1. Si2N2O in Cmc21, P on Si's site, charge 0, spin 1/2, about C1 symmetry, nucleus: P with 1 O at 1.69 Å and 3 N at 1.70 to 1.81 Å, part of the defect and with the most spin: HSE06 hybrid DFT (remark: this charge is never the stable one; the isotropic part lacks core polarization) ³¹P principal hyperfine coupling constant (smallest in magnitude) 3043 MHz, middle principal phosphorus-31 HFC value by magnitude 3086 MHz, ³¹P HFC A$_{zz}$ (principal value of largest magnitude) 3437 MHz
2. thermal ALD of Ru on Ru(0001) from Ru(PhEt)(chd), then (CH3)2NNH2, doses: 10 Pa for 2 s then 100 Pa for 10 s, with 5 s purges, PhEt: ethylbenzene, chd: 1,3-cyclohexadiene: a mean-field microkinetic model on rev-vdW-DF2 (worse than guessing on published processes) (remark: this model missed its lab check; the model has no sink for the precursor's carbon, so any that stays limits growth; no growth of Ru, with solid C favoured; that may be false, as this functional puts deposition too far uphill; deposition starts late, within 200 more cycles) net growth per cycle of ruthenium at a deposition temperature of 400 °C 0.00 atoms/nm²
3. non-crystalline In–Ga–Zn oxide with [In]:[Ga]:[Zn] = 3:1:1, O atom (of a hydroxyl; neighbours In at 2.28 Å (which has 6 O), In at 2.30 Å (6 O), In at 2.31 Å (6 O); H at 0.977 Å; 0.98 Å from the defect) at interstitial H (charge +1; as a hydroxyl; nearest metals In at 2.6 Å, Zn at 2.7 Å, In at 2.7 Å, Ga at 2.7 Å and In at 2.8 Å): r2SCAN ΔSCF (remark: a learned potential made the glass; without the cell's charged background, about 0.2 eV higher per unit of positive charge) O 1s chemical shift in binding energy, referenced to the average of all O sites in the defect-free film 2.00 eV
4. baddeleyite-type hafnium oxide, interstitial N atom (N$_{\mathrm{i}}$), charge +2, spin 1/2, about C1 symmetry, nucleus: O with 1 N at 1.35 Å and 3 Hf at 2.21 to 2.43 Å, 1.35 Å from the atom with the most spin: HSE06 hybrid DFT ¹⁷O hyperfine coupling (A$_{xx}$ + A$_{yy}$ + A$_{zz}$)/3 -17.2 MHz, ¹⁷O axial hyperfine parameter b with A∥ = a + 2b -26.4 MHz, C$_Q$(¹⁷O) -11.5 MHz, η$_{EFG}$ 0.19, atomic spin population (Voronoi partitioning) 0.137 electrons, l = 0 projected spin population in the atom's PAW sphere 0.002 electrons
5. 2H-molybdenum diselenide, As dopant on a Mo site (AsMo): DD-RSH-CAM (remark: this charge state isn't settled) d$_{min}$(As–Se), q = -2 2.52 Å, displacement of As from the lattice site in charge state -2 0.52 Å
6. bare cubic TaN(100), distorted, Mo(CO)6 adsorbed, 1.54 nm² supercell: optB88-vdW//r2SCAN+rVV10 (remark: not checked against measurements; a structure isn't fully relaxed; its electronic state is in doubt; the ideal slab's distortion is peculiar to this cell) molecular ΔE$_{ads}$ (negative for binding) -3.02 eV
7. cubic scandium trialuminide in Pm-3m, C interstitial migration, highest-energy TS for 3D migration, C coordination: 3 Al + 2 Sc: r2SCAN meta-GGA lower C vibrational frequency ħω normal to the jump path in a rigid host lattice 52 meV, higher vibrational energy ħω of C perpendicular to the migration path (host atoms fixed) 102 meV
8. isolated Al⁰–Ba⁰ atom pair, lowest state found, referenced to the free atoms: scalar-relativistic MP2 (remark: not checked against measurements) interatomic potential at 0.25 Å 7661.3 eV, interatomic potential at 0.3 Å 5107.4 eV, interatomic potential at 0.35 Å 3509.3 eV, interatomic potential at 0.4 Å 2464.4 eV, interatomic potential at 0.5 Å 1332.9 eV, interatomic potential at 0.6 Å 794.9 eV
9. rock-salt magnesium oxide, P dopant on a Mg site (PMg), 1×10²⁰ cm⁻³ of defects in the +1 charge state, neglecting phonon-carrier scattering: r2SCAN + T-matrix and Boltzmann transport (remark: this method missed its lab check on dopants that give free carriers) ⟨τ$_{ph}$-def⁻¹⟩ at 2 THz (mass difference only) 0.0070 ns⁻¹, ⟨τ$_{ph}$-def⁻¹⟩ at 3 THz (mass difference only) 0.040 ns⁻¹, ⟨τ$_{ph}$-def⁻¹⟩ at 4 THz (mass difference only) 0.15 ns⁻¹, ⟨τ$_{ph}$-def⁻¹⟩ at 6 THz (mass difference only) 1.4 ns⁻¹, ⟨τ$_{ph}$-def⁻¹⟩ at 8 THz (mass difference only) 15 ns⁻¹, ⟨τ$_{ph}$-def⁻¹⟩ at 12 THz (mass difference only) 4.8 ns⁻¹
10. otherwise H-covered 4H-SiC(11-20), reaction C3H8(g) → CH(CH3)2* + H* (dissociative adsorption; CH(CH3)2 goes to the Si atom and H to the C atom) at two bonded surface atoms (bare Si and bare C), 1.07 nm² cell: HSE06-D3(BJ)//r2SCAN+rVV10 (remark: not checked against measurements) E$_{ads}$ before reaction (negative = bound) -0.49 eV, reaction energy relative to the separated reactants -2.54 eV
11. the gas-phase dissociation InMe3(NMe3)⁻ (in loosely held pieces) → InMe2(NMe3)⁻ + CH3: ωB97M-V//ωB97X-D3(BJ) (remark: not checked against measurements; the ion is at best metastable; a dipole-bound anion wouldn't show in this basis) dissociation energy at 0 K 1.59 eV
12. gas-phase dissociation TeCl(NHMe) → TeCl + NHMe: PBE0-D3(BJ)//ωB97X-D3(BJ) (remark: not checked against measurements) bond dissociation energy at 0 K 2.13 eV
13. MoSi2 in I4/mmm, randomly placed Ge atoms on Si sites, 12.2 per 100 lattice sites, or 18% of the Si sites: DFT (PBEsol) typical nearest-neighbour Ge–Ge separation 2.68 Å, typical interatomic distance from germanium to the closest molybdenum atom 2.62 Å, typical interatomic distance from germanium to the closest silicon atom 2.62 Å, typical nearest-neighbour Mo–Mo separation 3.19 Å, typical interatomic distance from molybdenum to the closest silicon atom 2.58 Å, typical nearest-neighbour Si–Si separation 2.58 Å
14. a-SiO$_2$ with OH coverage of 4.1 nm⁻², C atom (in a molecule with no bond to the surface; bonded to 3 H and N; one of 4 alike) of intact adsorbed Zr(NEtMe)4, at a coverage of 0.69/nm²: r2SCAN+rVV10 (remark: one small patch, and a learned potential made the glass; the surface is metastable, as it has a lower form; at best metastable, as a reacted form is lower) distance from C to its nearest bonded H neighbour 1.09 Å, longest C-H bond distance 1.10 Å, bonded C–N distance 1.47 Å, z − z(top heavy atom of the adsorbate-free surface) 1.9 Å
15. Co(CH$_2$CHCH$_2$)(CO)* dissociation into Co(CH$_2$CHCH$_2$)* and CO* on the Al/Co-terminated CoAl(110) surface: harmonic transition-state theory on rev-vdW-DF2 (remark: this method missed its lab check on barriers; the program warned about an electronic state) log10 of the forward rate constant in s⁻¹ at 200 °C 10.1, log10 of the forward rate constant in s⁻¹ at 300 °C 10.7, log10 of the forward rate constant in s⁻¹ at 400 °C 11.1, log₁₀(k_−1/s⁻¹), reverse step, per site with θ = 1 for each reacting adsorbate, T = 300 °C 6.7
16. a 4-atom Ag cluster on bare InP(110), lowest form found, unreacted with the surface: rev-vdW-DF2 (remark: the same calculation in r2SCAN+rVV10 missed its lab check; an atom lies within the surface) energy per atom to break the cluster up completely into isolated adatoms on the surface 0.49 eV, single-atom removal energy, referenced to an isolated adatom on the surface 0.77 eV, formation energy per atom with respect to bulk metal 0.57 eV, E$_{bind}$ per atom, free-atom reference (positive = stable) 2.19 eV, energy required to break up into separate 2- and 2-atom clusters on the surface 0.05 eV